With WC, we obtain for PbZrO₃ in Amm2, No. 38 a calculated band gap of 2.6 eV. With DFT (LDA), we obtain for FeCoSn₂ in P6/mmm, No. 191 a calculated band gap of 0.0 eV. With DFT-PBEsol, we obtain for Ti₄CoNiCu₂ in P4mm, No. 99 a calculated band gap of 0.0 eV. With MS2, we obtain for ordered Zr₀.₂₅Ti₀.₇₅O₂ in P4̄m2, No. 115 ([110] axis strained uniaxially by -0.75%) a calculated band gap of 2.5 eV. Calculations on LaScPb in I4/mmm, No. 139 with DFT-PBE yield a calculated band gap of 0.0 eV. With hybrid DFT (HSE06), we obtain for half-Heusler TiCoAs (under 2.5 GPa) a calculated band gap of 1.8 eV. With RPBE, we obtain for Ga₂AlSb₃ in Cc, No. 9 a calculated band gap of 0.3 eV. Calculations on Ti₄Ir₇Co in C2/m, No. 12 (fixed Sc₄Ir₇Co cell) with RPBE yield a calculated band gap of 0.0 eV. With GW (G0W0@PBEsol), we obtain for Ga₂InB₃N₆ in P3m1, No. 156 a calculated band gap of 1.4 eV. With hybrid DFT (HSE06), we obtain for wurtzite Si₀.₅Ge₀.₅ in P6₃mc, No. 186 a calculated band gap of 1.0 eV. In the lab, Si0.5Ge0.5 (alloy, amorphous) shows an optical gap of 1.45 eV (film, hydrogenated a-Si,Ge:H, about 50 at.% Ge, glow discharge, Tauc plot). Calculations on Cd₂HfSnO₆ in I4/m, No. 87 with DFT (r2SCAN) yield a calculated band gap of 1.6 eV. With DFT-PBE, we obtain for ScGaO₃ in R3c, No. 161 (uniaxial strain ∥ [0001]: -3%, transverse dimensions constant) a calculated band gap of 4.2 eV. Calculations on a 2D form of SbI₃ with HSE06@PBE yield a calculated band gap of 2.8 eV. With HSE06@PBE, we obtain for Cs₂KInI₆ in Fm3̄m, No. 225 ((001) biaxial strain, ε∥ = +2.4%, ε⊥ = 0) a calculated band gap of 2.1 eV. Calculations on Ga2AlAs3 in Cm with PBE0@PBE yield a calculated band gap of 2.0 eV. With PBE0, we obtain for Sc₃Ga₅BAl₃N₁₂ in P31m, No. 157 ((101̄0) biaxial strain, ε∥ = -3%, ε⊥ = 0) a calculated band gap of 4.4 eV.